DFT results

compound, space group, system, functional, remark, result
Nb4Ag3, #191, -, r²SCAN+rVV10, -, density of states N(E) averaged over approximately E_F ± 0.4 eV 0.901 states/eV per atom
WPt2Cu, P4/mmm, "(110) surface, 7.8 Å film", r²SCAN, -, ⟨d_NN⟩ 2.654 Å; height difference between the highest and lowest nuclei in the film 5.914 Å; minimum distance between any two atoms 2.651 Å
NaCl-type gallium(II) telluride, -, "Bi at the Ga position, 1 in every 27 substituted", optB88-vdW, doubtful, density of states N(E) averaged over approximately E_F ± 0.4 eV 0.470 states/eV per atom
full-Heusler Rh2NiSn, -, "Ag at the Rh position, 1 in every 16 substituted", r²SCAN, "doubtful: the average over energy may be far from the value at the Fermi level itself, and can even change the other way", spin polarisation near the Fermi level -55.19 %
Sn2SSe3, #31, "nanosheet, 2 monolayers", rev-vdW-DF2, doubtful, ionization energy 6.08 eV
Hf3Zr3CoSb2, #189, -, MACE-MPA-0 (machine-learned potential), -, polycrystalline shear modulus in the Voigt-Reuss-Hill approximation 60.18 GPa; Hill-averaged Young's modulus 155.1 GPa; elastic stiffness c11 199.8 GPa; elastic stiffness c12 92.82 GPa; elastic stiffness c13 92.33 GPa; elastic stiffness c33 154.4 GPa
Al7P5As2, #160, "Te at the As position (site 1 of 2), 1 in every 8 substituted", LDA, doubtful: it includes the strain energy of another functional's geometry, substitutional energy 1.08 eV
In2HgTe2, #2, "Pb at the In position (next to 2 Hg and 4 Te), 1 in every 12 substituted", LDA, doubtful: it includes the strain energy of another functional's geometry, substitutional energy 0.12 eV
Na2TcI6, R-3, "Se substituting for I, 1 in 24", r²SCAN, -, density of states N(E) averaged over approximately E_F ± 0.4 eV 0.728 states/eV per atom
TiRhAs(10-10) surface, #189, 22.3 Å thick, OFR2, -, work function 3.87 eV
Y2Pt2Bi, #127, "neutral missing Y atom, supercell of 30 atoms", SOGGA, -, density of states N(E) averaged over approximately E_F ± 0.4 eV 0.455 states/eV per atom
ZnSnSi2O7, #15, "neutral Zn-on-Sn antisite, 44-atom supercell, elemental reference states", r²SCAN+D3(BJ)-ATM, doubtful: it includes the strain energy of another functional's geometry, defect formation enthalpy ΔH_f 5.11 eV
CdIn2GeN4, #121, -, MACE-MPA-0+D3(BJ) (machine-learned potential), -, elastic stiffness c44 71.83 GPa; VRH Poisson's ratio 0.340; polycrystalline longitudinal sound velocity 5.330 km/s; v_t (polycrystal) 2.628 km/s; Debye temperature (elastic) 360.8 K
Hf4SnGe, #124, -, LDA, -, density of states N(E) averaged over approximately E_F ± 0.4 eV 0.517 states/eV per atom
Ba2GeO2Te2(010) surface, #11, 9.6 Å thick, r²SCAN, -, surface energy 0.35 J m-2
Ta3MoAs3P(010) surface, #8, 5.0 Å thick, r²SCAN, -, density of states N(E) averaged over approximately E_F ± 0.2 eV 0.463 states/eV per atom